Formula, Symmetry, System, Functional, Remark, Result
AgCu₃Ga₃, "I4mm, no. 107", -, BLYP, doubtful: it includes the strain energy of another functional's geometry, heat of formation 0.14 eV per atom
Sc6RuTe2, P-62m, -0.75% uniaxial strain along [1-100], DFT (PBEsol), -, E_strained − E_unstrained 0.248 meV per atom; longitudinal stress in uniaxial tension (+) or compression (−) -0.421 GPa